Simulation summary

r2SCAN+rVV10 predicts that antipolar o-ZrO2 (Pbca) with 3.12% of cation sites occupied by Y and 3.12% by Ta (stress-free, one quasi-random Zr30YTaO64 cell) has an average Bader charge of Y of 2.25 e, an average Bader charge of Zr of 2.69 e, an average Bader charge of Ta of 3.04 e and an average Bader charge of O of -1.34 e.
r2SCAN+rVV10 gives monoclinic (P21/c) ZrO2 with Y on 12.5% of cation sites and F on 6.25% of anion sites (stress-free, one quasi-random Zr28Y4O60F4 cell) an average Bader charge of Y of 2.26 e, an average Bader charge of Zr of 2.68 e, an average Bader charge of O of -1.35 e and an average Bader charge of F of -0.81 e.
r2SCAN+rVV10 gives Hf0.5Zr0.5O2:Y (6.25 cat%) in the monoclinic P21/c phase with compensating V_O on 1.56% of sites (clamped to the polar phase's (001) plane at 0% biaxial strain, in its own lowest orientation, one quasi-random Hf15Zr15Y2O63 cell) an average Bader charge of Y of 2.24 e, an average Bader charge of Hf of 2.71 e, an average Bader charge of Zr of 2.68 e and an average Bader charge of O of -1.35 e.
r2SCAN+rVV10 predicts that polar orthorhombic (Pca21) ZrO2 with Y on 6.25% of the cation sites and compensating vacancies on 1.56% of the O sites (clamped to the polar phase's (111) plane at -1% biaxial strain, in its own lowest orientation, one quasi-random Zr30Y2O63 cell) has an average Bader charge of Y of 2.23 e, an average Bader charge of Zr of 2.69 e and an average Bader charge of O of -1.35 e.
r2SCAN+rVV10 gives antipolar orthorhombic (Pbca) Hf0.5Zr0.5O2 with Y on 12.5% of the cation sites and compensating vacancies on 3.12% of the O sites (stress-free, one quasi-random Hf14Zr14Y4O62 cell) an average Bader charge of Y of 2.25 e, an average Bader charge of Hf of 2.72 e, an average Bader charge of Zr of 2.68 e and an average Bader charge of O of -1.36 e.
r2SCAN+rVV10 gives antipolar orthorhombic (Pbca) HfO2 with Y on 12.5% of the cation sites and compensating vacancies on 3.12% of the O sites, with the dopants filling adjacent cation planes in turn, normal to the polar phase's a axis (stress-free, Hf28Y4O62 cell) an average Bader charge of Y of 2.24 e, an average Bader charge of Hf of 2.72 e and an average Bader charge of O of -1.37 e.
r2SCAN+rVV10 predicts that Hf0.5Zr0.5O2:Y (18.8 cat%) in the monoclinic P21/c phase with compensating V_O on 4.69% of sites (stress-free, one quasi-random Hf13Zr13Y6O61 cell) has an average Bader charge of Y of 2.24 e, an average Bader charge of Hf of 2.72 e, an average Bader charge of Zr of 2.66 e and an average Bader charge of O of -1.37 e.
r2SCAN+rVV10 predicts that polar orthorhombic ZrO2 (space group Pca2_1) with 12.5% of the cations replaced by Y and 6.25% by Mo (stress-free, one quasi-random Zr26Y4Mo2O64 cell) has an average Bader charge of Y of 2.25 e, an average Bader charge of Zr of 2.69 e, an average Bader charge of Mo of 2.84 e and an average Bader charge of O of -1.32 e.
r2SCAN+rVV10 predicts that tetragonal (P42/nmc) ZrO2 with Y on 12.5% of the cation sites and Nb on 12.5% of the cation sites (stress-free, one quasi-random Zr24Y4Nb4O64 cell) has an average Bader charge of Y of 2.27 e, an average Bader charge of Zr of 2.70 e, an average Bader charge of Nb of 2.83 e and an average Bader charge of O of -1.33 e.
r2SCAN+rVV10 gives tetragonal (P42/nmc) ZrO2 with Y on 6.25% of the cation sites, compensating vacancies on 1.56% of the O sites and uncompensated vacancies on 1.56% of the O sites (stress-free, one quasi-random Zr30Y2O62 cell) an average Bader charge of Y of 2.26 e, an average Bader charge of Zr of 2.65 e and an average Bader charge of O of -1.36 e.
r2SCAN+rVV10 gives monoclinic (P21/c) HfO2 with Y on 6.25% of the cation sites and Nb on 6.25% of the cation sites (clamped to the polar phase's (001) plane at -2% biaxial strain, in its own lowest orientation, one quasi-random Hf28Y2Nb2O64 cell) an average Bader charge of Y of 2.23 e, an average Bader charge of Hf of 2.71 e, an average Bader charge of Nb of 2.88 e and an average Bader charge of O of -1.35 e.
r2SCAN+rVV10 gives the tetragonal (P42/nmc) phase of HfO2 with cation-site Y on 6.25% of cation sites and anion-site F on 3.12% of anion sites (stress-free, one quasi-random Hf30Y2O62F2 cell) (remark: the tetragonal cell is distorted, and is tetragonal only on average) an average Bader charge of Y of 2.27 e, an average Bader charge of Hf of 2.74 e, an average Bader charge of O of -1.37 e and an average Bader charge of F of -0.81 e.